Simulation summary

tetragonal (P42/nmc) ZrO2 with Y on 3.12% of the cation sites, Sc on 3.12% of the cation sites and compensating vacancies on 1.56% of the O sites, stress-free, one quasi-random Zr30YScO63 cell by GGA-PBEsol (remark: the same calculation in r2SCAN+rVV10 missed its lab check) => mean static relative permittivity at constant strain 47.3, lowest principal static dielectric constant at constant strain 21.2, ε2^S (static, ε1^S ≤ ε2^S ≤ ε3^S, principal values) 56.5, largest principal static dielectric constant at fixed strain 64.1
Sr₅Ti₄O₁₃ in the Ruddlesden-Popper structure, stress-free, space group Ccc2, the ideal Ruddlesden-Popper cell's axes a ≤ b, single domain at 0 K and fixed strain by GGA-PBEsol (remark: the same calculation in r2SCAN+rVV10 missed its lab check; a very soft mode makes the permittivity uncertain along one axis; functionals disagree over twofold along one direction; functionals disagree on whether it's polar; the soft mode is very sensitive to the pseudopotentials; the cell is polar, so this may be a frozen ferroelectric's response) => average total (electronic + ionic) dielectric constant 940, total (electronic + ionic) dielectric constant along a 1390, static dielectric tensor component εbb 1390, total (ionic + electronic) dielectric constant in the c direction 51.2
HfO₂:Mn (3.12 cat%) in the monoclinic P21/c phase with compensating V_O on 1.56% of sites, relaxed lattice parameters and positions (zero stress), one Hf₃₁MnO₆₃ SQS, no configurational averaging by GGA-PBEsol => mean static relative permittivity at constant strain 18.1, lowest principal static dielectric constant at constant strain 15.2, ε2^S (static, ε1^S ≤ ε2^S ≤ ε3^S, principal values) 18.8, largest principal static dielectric constant at fixed strain 20.3
tetragonal (P42/nmc) ZrO2 with Ti on 6.25% of the cation sites, clamped to the polar phase's (001) plane at -3% biaxial strain, in its own lowest orientation, one quasi-random Zr30Ti2O64 cell by r²SCAN (remark: the same calculation in r2SCAN+rVV10 missed its lab check) => mean static relative permittivity at constant strain 41.9, out-of-plane static dielectric constant at fixed strain, with the fourfold axis along the film normal 18.2, lowest principal static dielectric constant at constant strain 18.1, ε2^S (static, ε1^S ≤ ε2^S ≤ ε3^S, principal values) 49.6, largest principal static dielectric constant at fixed strain 57.9